## rhombohedral graphite (C), -2% [0001] uniaxial strain
r2SCAN+rVV10 results
reflectivity at 589 nm: 27.72 %
optical constant n at 589 nm: 2.549
absorption index k at 589 nm: 1.230
optical constant n at 193 nm: 0.832
absorption index k at 193 nm: 0.651
observed: unstrained C (diamond, Fd-3m): refractive index 2.419 (at 589 nm, yellow light)

## ordered Mg0.5Zn0.5GaAlO4 (No. 44), (001) biaxial strain, ε = -1.5%
G0W0+BSE results
reflectivity at 589 nm: 8.991 %
optical constant n at 589 nm: 1.857

## tetragonal InTe (No. 140)
PBEsol results
reflectivity at 589 nm: 53.80 %
optical constant n at 589 nm: 5.201
absorption index k at 589 nm: 2.565
optical constant n at 193 nm: 0.852
absorption index k at 193 nm: 2.112

## WAs2 (tungsten arsenide) (No. 12), (100) biaxial strain, ε = +2.4%
PBEsol results
reflectivity at 589 nm: 48.86 %
optical constant n at 589 nm: 4.430
absorption index k at 589 nm: 2.273
optical constant n at 193 nm: 1.715
absorption index k at 193 nm: 3.053

## SrSnO3 (strontium tin oxide) (No. 127)
HSE06+BSE results
reflectivity at 589 nm: 12.02 %
optical constant n at 589 nm: 2.061

## ordered Sc2Al0.5In0.5Si2 (No. 83), [110], [001] shear strain component = +6.75%
PBEsol results
reflectivity at 589 nm: 52.96 %
optical constant n at 589 nm: 4.014
absorption index k at 589 nm: 2.999
optical constant n at 193 nm: 1.462
absorption index k at 193 nm: 2.658

## intermetallic Mg4RhPd2Ag (No. 166)
SCAN results
reflectivity at 589 nm: 64.85 %
optical constant n at 589 nm: 1.687
absorption index k at 589 nm: 3.461
optical constant n at 193 nm: 1.008
absorption index k at 193 nm: 1.279

## HfZrSe6 (Pm), on the lattice of HfZrS6
rev-vdW-DF2 results
reflectivity at 589 nm: 34.80 %
optical constant n at 589 nm: 2.245
absorption index k at 589 nm: 1.801
optical constant n at 193 nm: 1.632
absorption index k at 193 nm: 2.259

## BaAg2As2 (barium silver arsenide) (No. 139), +1.6% [001] uniaxial strain
r2SCAN results
reflectivity at 589 nm: 37.77 %
optical constant n at 589 nm: 2.876
absorption index k at 589 nm: 1.861
optical constant n at 193 nm: 1.390
absorption index k at 193 nm: 1.773

## Sc5IrIn4 (P4/mmm)
r2SCAN results
reflectivity at 589 nm: 50.99 %
optical constant n at 589 nm: 3.240
absorption index k at 589 nm: 2.910
optical constant n at 193 nm: 0.836
absorption index k at 193 nm: 2.423

## rutile RuO2, [100], [001] shear strain component = +4.5%
OFR2 results
reflectivity at 589 nm: 40.90 %
optical constant n at 589 nm: 0.660
absorption index k at 589 nm: 1.308
optical constant n at 193 nm: 2.235
absorption index k at 193 nm: 1.311

## ordered Al0.875In0.125As (No. 164)
r2SCAN+D3(BJ) results
reflectivity at 589 nm: 55.19 %
optical constant n at 589 nm: 5.076
absorption index k at 589 nm: 2.898
optical constant n at 193 nm: 1.115
absorption index k at 193 nm: 2.970

## Al5NAs2Sb2 (No. 8), under an applied pressure of 1 GPa
PBEsol results
reflectivity at 589 nm: 32.97 %
optical constant n at 589 nm: 3.652
absorption index k at 589 nm: 0.391
optical constant n at 193 nm: 1.160
absorption index k at 193 nm: 2.447

## intermetallic AuAgPd6In4 (No. 156)
r2SCAN results
remark: doubtful: two programs disagree under PBEsol
reflectivity at 589 nm: 61.65 %
optical constant n at 589 nm: 1.626
optical constant n at 193 nm: 1.438

## intermetallic La4NiPt3Sn2 (No. 8), (010) biaxial strain, ε = +1%
r2SCAN results
reflectivity at 589 nm: 49.76 %
optical constant n at 589 nm: 3.008
absorption index k at 589 nm: 2.808
optical constant n at 193 nm: 1.205
absorption index k at 193 nm: 2.112

## Ta2C (tantalum carbide) (No. 62)
PBEsol results
reflectivity at 589 nm: 48.46 %
optical constant n at 589 nm: 3.505
absorption index k at 589 nm: 2.628
optical constant n at 193 nm: 2.130
absorption index k at 193 nm: 2.085